We ran r²SCAN+rVV10 on TaNbSe (P4/nmm) (species: Cu) and found that its energy released on reaction with solid Cu is 0 eV per Cu atom and its first-step mass gain due to Cu uptake is 0.0 %.